Computed values

| crystal | symmetry | theory | result | experimental value |
|---|---|---|---|---|
| RhO(OH) | Pmn21 | r2SCAN | mass per unit volume 6.87 g cm⁻³; E_coh 4.38 eV/atom | - |
| Tc2ZrTe | No. 225 | r²SCAN+rVV10 | mass per unit volume 10.28 g cm⁻³; energy relative to competing phases 323 meV per atom; E_coh 5.68 eV/atom; DOS at E_F 0.07 per eV per atom | - |
| AlCuLi2 | No. 216 | PBE | mass per unit volume 3.13 g cm⁻³; energy relative to competing phases -17 meV per atom; E_coh 2.74 eV/atom; DOS at E_F 0.33 per eV per atom | - |
| diarsenic pentoxide | No. 15 | r2SCAN | mass per unit volume 4.79 g cm⁻³; energy relative to competing phases 80 meV per atom; E_coh 3.98 eV/atom | As2O5 (P212121): cohesive energy = 4.0329 eV per atom (0 K); As2O5 (phase not stated): density = 4.32 g/cm³ (described as amorphous powder) |